{"formula": "CdGe₂Sn₃Se₆", "sg": "C2/m", "xc": "r2SCAN", "remark": "doubtful: the cell and its end members may not have kept one structure", "enthalpy of mixing ΔH_mix from the P4/mmm end members CdSnSe₂ and GeSnSe₂ [meV atom⁻¹]": 3.806}